First-principles data

crystal; symmetry; system; theory; result; experimental value
Lu2WO6; P2/c; -; hybrid DFT (HSE06); "computed min. direct gap 4.81 eV; volumetric mass density 9.70 g/cm^3; formation energy with respect to competing phases -13 meV/atom"; -
KSH; P21/m; -; G0W0@r²SCAN; "computed smallest direct gap from G0W0 with spin-orbit coupling 5.95 eV; computed direct QP gap minus fundamental QP gap (G_0W_0, SOC included) 0.00 eV"; -
monoclinic TlFe2Cl6 (130); C2/c; -; DFT (r2SCAN); surface energy σ 0.1 J/m2; -
tetragonal RbMnTe2; I-4m2; -; DFT (r2SCAN); computed bandgap energy 0.0 eV; -
CuPt-ordered GaAlAs2; R3m; -; at 0 K, r²SCAN; "largest linear electro-optic coefficient at constant strain 2.11 pm/V; largest clamped electro-optic figure of merit n³r/ε with ε along the field 5.51 pm/V; n³r^S in the optimum orientation 65.1 pm/V"; -
Zn2SnSiAs4; I-4; -; DFT (r2SCAN); κL along the highest-κ direction at 300 K (r2SCAN, BTE) 15.11 W/(m·K); -
B2 W0.5Mo0.5; -; -; DFT (r2SCAN); "G 145 GPa; Young's modulus E 374 GPa"; -
cubic Ni4TiGeO8; F-43m; -; r²SCAN+U; "highest Γ-point phonon frequency without LO–TO splitting 772 cm⁻¹; fraction of the total IR intensity in the strongest line 57 %; integrated intensity of the strongest infrared band 5629 km/mol per formula unit; total integrated infrared absorption intensity per unit volume 68.58 km/mol per Å³; frequency ω of the phonon with the highest infrared intensity 633 cm⁻¹"; -
Ti3C2N; Immm; -; DFT (r2SCAN); "r2SCAN logarithmically averaged phonon energy ħω_log 45.8 meV; clean-limit London penetration depth (r2SCAN) 43 nm; intrinsic coherence length ξ0 from r²SCAN 1265 nm; r2SCAN product λ⟨ω²⟩ of EPC constant and mean square phonon frequency 1125 meV²"; -
zinc-blende GaN (110); -; -; r²SCAN+rVV10; ionization potential 6.0 eV; "GaN (P63mc): ionisation energy 7.5 eV (p-type; sum of electron affinity and band gap)"
hexagonal TaGeH; P-6m2; -; DFT (r2SCAN); magnetization M 0.0 Bohr magnetons per atom; -
pyrochlore Bi2Ru2O7; -; wavelength: 633, thickness: 10; PBEsol, from the optical spectrum; Drude plasma energy ħω_p 1.04 eV; -